Calculated properties

Compound	Space group	System	Functional	Remark	Result
MoTiN2	P-3m1, No. 164	neutral titanium on the molybdenum site, 36-atom simulation cell, +0.5% equibiaxial strain parallel to (0001)	PBE	-	density of states within about 0.4 eV of the Fermi energy 0.436 states/eV per atom
Ni2PdPtSi3Ge	Pm, No. 6	-	r2SCAN	-	density of states within about 0.4 eV of the Fermi energy 0.300 states/eV per atom; enthalpy of mixing ΔH_mix from the Pm end members PtPdNi2Ge4 and PtPdNi2Si4 2.823 meV/atom
zirconium diarsenide	Pnma, No. 62	substitutional bismuth on the arsenic site (7-fold site), 1/16 substitution	optB88-vdW	-	density of states within about 0.4 eV of the Fermi energy 0.204 states/eV per atom
Nb2CN	P4/mmm, No. 123	-	AM05	doubtful	density of states within about 0.4 eV of the Fermi energy 0.454 states/eV per atom
AlGaNP	Pmm2, No. 25	-	r2SCAN+D3(BJ)-ATM	-	density of states within about 0.4 eV of the Fermi energy 0.030 states/eV per atom
NiPt4W2Si5	Pm, No. 6	-	PBEsol	-	density of states within about 0.4 eV of the Fermi energy 0.441 states/eV per atom
B11 ZrAg	P4/nmm	Au substituting for Ag, 1 in 16	optB86b-vdW	-	density of states within about 0.4 eV of the Fermi energy 0.564 states/eV per atom
Hf2Zr2CN3	R-3m	-	r2SCAN+rVV10	-	density of states within about 0.4 eV of the Fermi energy 0.276 states/eV per atom
covellite copper(II) sulphide	P63/mmc, No. 194	substitutional silver on the copper site (3-fold site), 16.7% Ag substitution	PBE	-	density of states within about 0.4 eV of the Fermi energy 0.327 states/eV per atom
ordered SnS1.25Te0.75	Cm, No. 8	substitutional aluminum on the tin site (site 4 of 4), 25% Al substitution	revPBE+D3(BJ)+SOC	-	density of states within about 0.4 eV of the Fermi energy 0.289 states/eV per atom
ordered Ta0.5Nb0.5As0.5P0.5	Imm2, No. 44	neutral vacant niobium site, supercell of 36 atoms	PBE	-	density of states within about 0.4 eV of the Fermi energy 0.397 states/eV per atom
wolfram	-	-	PBE	-	density of states within about 0.4 eV of the Fermi energy 0.471 states/eV per atom
CuPdP	P-62m, No. 189	substitutional sulfur on the phosphorus site (9-fold site), 16.7% S substitution	r2SCAN	-	density of states within about 0.4 eV of the Fermi energy 0.405 states/eV per atom
WGeSi	Cmcm, No. 63	neutral germanium on the silicon site, supercell of 36 atoms	rSCAN	-	density of states within about 0.4 eV of the Fermi energy 0.159 states/eV per atom
omega-tungsten diboride	-	-	PW91	doubtful: the average over energy may be far from the value at the Fermi level itself, and can even change the other way	density of states within about 0.4 eV of the Fermi energy 0.278 states/eV per atom
IrRuBr6	P-31m, No. 162	-	r2SCAN	-	density of states within about 0.4 eV of the Fermi energy 0.334 states/eV per atom